First-principles data

WTe2 (tungsten ditelluride) (P-6m2) was studied in HSE06, where its computed direct gap E_g,dir equals 1.448 eV.
Within HSE06, intermetallic Mn2PtPdNi2 (P4/mmm) is found to have a formation energy from the elements of -0.38 eV/atom.
Within PET-OMat-S (machine-learned potential), potassium cerium fluoride (K2CeF6) (P-62m) is found to have a compression modulus of 43 GPa.
CsIBr6 (C2/m) was studied in LDA (remark: doubtful), where its electron band mass equals 0.39 m_e.
Within r2SCAN-L, NbPtAg3Pd (P1) is found to have a computed VBM–CBM gap of 0.00 eV.
intermetallic Ni3Pt2Ag (Cm) was studied in PBEsol, where its net magnetization equals 0.41 μ_B/atom.
In6PN2Sb3 (Cm) was studied in r²SCAN, where its average volume per atom equals 26.5 A^3/atom.
Within r²SCAN, ordered ScTe0.5Se0.5 (R3m) (R3m order with 40% unlike pairs) is found to have a density of states N(E) averaged over approximately E_F ± 0.4 eV of 0.472 states/eV per atom.
Within r²SCAN, L12 PbPd3 is found to have a length of lattice vector a of 4.078 Å, a density ρ of 12.89 g/cm^3 and a mean distance to the closest neighbouring atom of 2.883 Å. Experiment gives it a = 4.021 Å (Cu3Au type, alloy in PbPd3 + Pd3Pb2 two-phase field, X-ray diffraction) and a density of 13.32 g/cm³ (synthetic).
Within r²SCAN, LaCN2F (Cmcm) is found to have a Θ_D (elastic) of 411.0 K.
Fe2As2N3Br3 (P1) was studied in r²SCAN, where its net magnetization equals 0.00 μ_B/atom.
Within r²SCAN, As3AuO6 (C2/m) (at 2 GPa) is found to have a strong optical absorption onset E_onset at 10 μm⁻¹ of 3.253 eV, a 589 nm reflectivity of 17.56 %, a refractive index at 589 nm of 2.441, an extinction coefficient at 589 nm of 0.053, a refractive index at 193 nm of 2.006 and an extinction coefficient at 193 nm of 1.017.
Pb2SnZnTe4 (Pm) was studied in HSE06, where its computed direct gap E_g,dir equals 1.554 eV and its median of the energy distribution of optical transitions equals 3.749 eV.
intermetallic Hf2TaRu (P4/mmm) was studied in WC (remark: doubtful: it includes the strain energy of another functional's geometry), where its formation energy from the elements equals -0.31 eV/atom.
Al2Ga2AsSb3 (Fmm2) was studied in PBEsol+D3(BJ) (remark: doubtful: it includes the strain energy of another functional's geometry), where its formation energy from the elements equals -0.10 eV/atom.
Sr2PbO4 (strontium orthoplumbate) (Cmce) was studied in TM (remark: doubtful), where its hole conductivity effective mass (directional harmonic mean) equals 0.767 m_e.
intermetallic TaIr5 (C2/m) was studied in PBEsol, where its compression modulus equals 358 GPa.
Within r²SCAN, ordered Ti0.5Hf0.5N (R-3m) (at 6 GPa) is found to have a length of lattice vector a of 3.095 Å, a lattice parameter c of 15.00 Å, a density ρ of 10.18 g/cm^3, a mean distance to the closest neighbouring atom of 2.171 Å, a shortest Hf–neighbor distance in the first coordination shell of 2.201 Å and a maximum distance from Hf to its first-shell neighbors of 2.201 Å.
Y2Cu2Cd (Immm) was studied in r²SCAN (remark: doubtful: it includes the strain energy of another functional's geometry), where its formation energy from the elements equals -0.29 eV/atom.
Within AM05, intermetallic Mg3HfTi2Ag6 (Cmmm) (+2% uniaxial strain along [100]) is found to have a net magnetization of 0.17 μ_B/atom.
Within r²SCAN, sodium lithium indium fluoride (NaLi2InF6) (R3) is found to have an electron band mass of 0.69 m_e.
Ag2Ba2S2Se (C2/m) was studied in OFR2, where its electron band mass equals 0.30 m_e.
V3Ga (vanadium-gallium) (P6_3/mmc) was studied in MACE-MPA-0 (machine-learned potential), where its formation energy from the elements equals -0.13 eV/atom.
LiSmAg2P2 (P-3m1) was studied in PBEsol, where its density ρ equals 6.928 g/cm^3, its mean distance to the closest neighbouring atom equals 2.614 Å, its length of lattice vector a equals 4.214 Å, its lattice parameter c equals 6.779 Å and its ⟨d⟩ from the Ag site to its 7 NNs equals 2.623 Å.
Within r²SCAN, Li2MgSiS2Te2 (C2) (remark: without LO-TO splitting) is found to have a highest optical phonon frequency at Γ of 502 cm^-1.
H3PO4 (phosphoric acid) (Cm) (at 4 GPa) was studied in LDA, where its computed direct gap E_g,dir equals 6.428 eV.
Within PBEsol, SnCd3S3Te (Amm2) is found to have a density of states N(E) averaged over approximately E_F ± 0.2 eV of 0.149 states/eV per atom.
TlHF2 (R-3m) was studied in N12, where its Θ_D (elastic) equals 113.5 K.
lanthanum indium selenide (La5InSe4) (I4/m) (-1% uniaxial strain along [110]) was studied in r²SCAN, where its density of states N(E) averaged over approximately E_F ± 0.2 eV equals 0.445 states/eV per atom, its strain energy equals 0.809 meV atom⁻¹ and its σ (uniaxial, tension positive) equals -0.831 GPa.
Pt6CoSi7 (P4/mmm) was studied in r²SCAN (remark: without LO-TO splitting), where its highest optical phonon frequency at Γ equals 404 cm^-1.
Within PBEsol, Y2C (diyttrium carbide) (R-3m) is found to have a length of lattice vector a of 3.562 Å, a lattice parameter c of 18.27 Å, a density ρ of 4.710 g/cm^3 and a mean distance to the closest neighbouring atom of 2.453 Å. Experiment gives it a = 3.617, c = 17.96 Å (anti-CdCl2 type).
Within MEAM (force field), Mn4Ni5 (I4/mmm) (remark: not the ground state) is found to have a lowest ω_opt(Γ) (< 0 if imaginary) of 149.9 cm^-1.